compound & symmetry & system & theory & remark & result \\
\hline
La6SnPb2 & Amm2 & - & SevenNet-l3i5 (machine-learned potential) & doubtful & VRH shear modulus G 9.98 GPa; Young's modulus (Voigt–Reuss–Hill average) 27.71 GPa; ν (Hill average) 0.388; polycrystalline longitudinal sound velocity 2.733 km/s; transverse acoustic velocity v$_T$ in polycrystalline form 1.169 km/s; θ$_D$ from elastic constants 120.8 K \\
MnPd$_8$ & I4/mmm, no. 139 & ferromagnetic (110) sheets with alternating magnetization & r2SCAN meta-GGA & doubtful & ΔE vs. FM start 52.20 meV per Mn atom \\
Li2CuPS4 & Pc & - & r2SCAN meta-GGA & doubtful & m$_e$* 1.18 mₑ \\
Ag$_2$GeO$_4$Pb & I222, no. 23 & under an applied pressure of 12 GPa & vdW-DF-C09 & - & m$_e$* 0.70 mₑ \\
CrVZrN3 & P3m1 & - & DFT-LDA & - & minimum optical phonon frequency ω$_{min}$ at the Γ point (imaginary modes negative) 142.1 cm-1 \\
Ag$_2$S$_4$SnSr & I222, no. 23 & - & MS0 & - & E$_f$ -0.78 eV/atom \\
Sr4Bi2S & I4/mmm & - & DFT (PBEsol) & - & m$_e$* 0.05 mₑ \\
HfRh$_4$SiZn$_2$ & P4/mmm, no. 123 & - & r2SCAN meta-GGA & - & lattice parameter along the a axis 4.190 angstrom; c-axis length 6.340 angstrom; calculated density 11.17 g/cm^3; mean NN distance 2.589 angstrom \\